formula; space group; system; method; first inflection point of the N K-edge with a full core hole [eV]; energy of the first absorption maximum at the nitrogen K edge in the full-core-hole (FCH) approximation [eV]; cross-section σ at the first nitrogen K-edge NEXAFS peak with a full 1s hole [Mb]; photon energy of the most intense N 1s NEXAFS resonance with a full core hole [eV]
Be2CON2; Pmc21; element: N, hole: whole; r2SCAN, with a whole hole; 399.4; 405.5; 1.924; 405.5